Simulation summary

Crystal  Space group  Theory  Result  experiment
Ga$_2$TeSe$_2$  Cc  r²SCAN+rVV10  density 5.33 g/cm³; energy above competing phases 30 meV/atom; cohesive energy 3.36 eV/atom  -
1T-HfSe2  P-3m1  r²SCAN+rVV10  density 7.38 g/cm³; energy above competing phases -212 meV/atom; cohesive energy 5.58 eV/atom  density = 7.46 g/cm³
indium tin telluride (In$_2$SnTe)  I-42d  r²SCAN+rVV10  density 5.51 g/cm³; energy above competing phases 21 meV/atom; cohesive energy 3.02 eV/atom  -
dysprosium oxide  P-3m1  PBE0  density 9.21 g/cm³; energy above competing phases 61 meV/atom  Dy2O3 (Ia-3): density = 8.16 g/cm³
CoSbTe  P2/m  r²SCAN+rVV10  density 8.24 g/cm³; energy above competing phases 41 meV/atom; cohesive energy 3.56 eV/atom; states at Fermi level 0.22 per eV per atom  CoSbTe (marcasite type, Pnnm): density = 8.11 g/cm³ (298 K, X-ray density)
Pt$_6$AuZn$_5$ intermetallic  Immm  DFT-r2SCAN  density 16.12 g/cm³; energy above competing phases 11 meV/atom; cohesive energy 4.26 eV/atom; states at Fermi level 0.24 per eV per atom  -
Ba122  I4/mmm  DFT-r2SCAN  density 6.15 g/cm³; energy above competing phases -90 meV/atom; cohesive energy 4.11 eV/atom; states at Fermi level 0.09 per eV per atom  -
magnesium rhodium antimonide (MgRhSb)  F-43m  DFT-r2SCAN  density 6.94 g/cm³; energy above competing phases 29 meV/atom; cohesive energy 3.80 eV/atom; states at Fermi level 0.56 per eV per atom  -